Simulation summary

Task: estimate the ωB97M-V//ωB97X-D3(BJ) result for the gas-phase dissociation Nb(O)Me⁻ → NbO⁻ + CH3 (remark: not checked against measurements; a ground state's spin is unsure).
Answer: dissociation energy (T = 0 K) 2.46 eV

Task: estimate the ωB97M-V//ωB97X-D3(BJ) result for the gas-phase dissociation Rh(MeCp)(C4H6)⁻ (rearranged) → Rh(C4H6) + MeCp⁻ (ligand: butadiene) (remark: not checked against measurements; the ion is at best metastable).
Answer: dissociation energy (T = 0 K) 2.38 eV

Task: estimate the HSE06 (partly with r2SCAN force constants) + T-matrix and Boltzmann transport result for interstitial silicon (Si_{i}) in zinc blende AlP (charge +2, no free-carrier scattering) (remark: the same calculation in r2SCAN missed its lab check on dopants that give free carriers; the defect's scattering is probably a little low; rough, as an atom is too loosely held to be harmonic).
Answer: concentration of defects at which the phonon thermal conductivity at 300 K falls by 10% 3.2e+18 per cm³ and concentration of defects at which the phonon thermal conductivity at 300 K falls by 50% 5.1e+19 per cm³

Task: estimate the B2GP-PLYP-D3(BJ)//ωB97X-D3(BJ) result for the O⁻ + WO(NH2)2⁺ ion-pair channel of gas-phase WO2(NH2)2 under electron impact (remark: not checked against measurements).
Answer: 0 K thermochemical threshold energy 12.99 eV